compound & space group & system & functional & remark & electron effective mass [electron masses] \\
\hline
CaTiPb2O6 & P4mm & - & r2SCAN & - & 0.38 \\
HMnOI & Cmc2_1 & - & SOGGA11 & doubtful & 1.85 \\
In2PbMo2O8 & R-3m & - & r2SCAN & doubtful & 1.97 \\
BaRhO6Cl & P312 & - & r2SCAN & doubtful: two programs disagree under PBEsol & 1.78 \\
barium monoaluminate & P6_322 & uniaxial [0001] strain of +2.4% & HSE06 & - & 0.44 \\
CH4N2Se & Pmc2_1 & shear strain of +3.6% between the [100] and [001] directions & r2SCAN & - & 1.92 \\
CsMg3ZnPAs2 & Pmm2 & -1% equibiaxial strain in (010) & PBEsol & - & 0.30 \\
tantala & C2/m & (010) plane strained biaxially by -2.25%, remaining dimensions unchanged & LAK & - & 0.74 \\
Na2LaYS4 & P2/m & - & r2SCAN & doubtful & 0.60 \\
Ge2TiCl7F & Cm & - & rev-vdW-DF2 & doubtful & 1.91 \\
carbon oxysulfide & R3m & +2% equibiaxial strain in (10-10) & r2SCAN+rVV10 & - & 1.62 \\
SrCF & C2/m & -3% biaxial strain in the (001) plane & WC & - & 0.81 \\
C8H10 & P2_1/c & under an applied pressure of 2 GPa & HSE06+D3 & - & 1.70 \\
ordered ZrS1.5Se0.5 & Pm & - & rev-vdW-DF2 & - & 0.53 \\
LuSiO & R-3m & - & PBEsol & doubtful & 0.74 \\
ordered Na0.5Li0.5VS2 & P-3m1 & - & HSE06 & - & 0.57 \\